At the r²SCAN level, Ti6IrCu (space group Pm-3) shows a mean density of states in a window of roughly ±0.2 eV centred on EF of 1.299 states/eV per atom.

At the LDA level, Ni3Te4 (space group C2/m, No. 12) shows a mean density of states in a window of roughly ±0.2 eV centred on EF of 0.568 states/eV per atom.

According to HSE, Al5Ti4Ir (space group P4/mmm, No. 123) has a mean density of states in a window of roughly ±0.2 eV centred on EF of 0.542 states/eV per atom, an arithmetic mean of the Voigt and Reuss shear moduli of 86.59 GPa, a Young's modulus (Voigt–Reuss–Hill average) of 214.1 GPa, a C11 of 262.8 GPa, a C12 of 66.00 GPa and a C13 of 95.58 GPa.

According to r2SCAN+rVV10, MoW2Te6 (space group C2/m, No. 12) has a mean density of states in a window of roughly ±0.2 eV centred on EF of 0.395 states/eV per atom.

According to r²SCAN, Cr3As (space group Pm-3n, No. 223) has a mean density of states in a window of roughly ±0.2 eV centred on EF of 0.757 states/eV per atom.

According to LDA, NbMo2S4 (space group C2/m) has a mean density of states in a window of roughly ±0.2 eV centred on EF of 0.453 states/eV per atom.

According to LDA, AlPd4 (space group I4/m, No. 87) (using the Ni4Al cell parameters) has a mean density of states in a window of roughly ±0.2 eV centred on EF of 0.437 states/eV per atom.

At the BEEF-vdW level, AuSbSn (space group R-3m, No. 166) shows a mean density of states in a window of roughly ±0.2 eV centred on EF of 0.422 states/eV per atom.